Computed values

Formula & System & Method & Remark & Ga 1s binding energy shift in the initial-state approximation, relative to the Ga mean in the pristine film [eV] & Initial-state ΔBE(Ga 1s) vs. the same atom without the defect [eV] \\
\hline
InGaZnO4 in a low-density amorphous state at 5.53 g/cm³ & Ga atom (bonded to 5 O; to 4 O without the defect; 2.95 Å from the defect) at interstitial H (charge -1; as a hydroxyl; nearest metals Ga at 2.4 Å, In at 2.6 Å, In at 2.7 Å, Ga at 2.7 Å and Ga at 2.9 Å) & r2SCAN meta-GGA & not checked against measurements; a learned potential made the glass; metals trap two of the electrons, and in HSE06 such forms are almost never as stable as charge +1; without the cell's charged background, about 0.2 eV higher per unit of positive charge; with the core hole its sign may differ & -0.20 & -0.18 \\
a-Ga2O3 & Ga atom (bonded to 4 O; 3.54 Å from the defect) at interstitial H (charge +1; as a hydroxyl; nearest metals Ga at 2.4 Å, Ga at 2.5 Å, Ga at 3.0 Å, Ga at 3.3 Å and Ga at 3.4 Å) & r2SCAN meta-GGA & not checked against measurements; a learned potential made the glass; without the cell's charged background, about 0.2 eV higher per unit of positive charge; with the core hole its sign may differ & 0.39 & 0.14 \\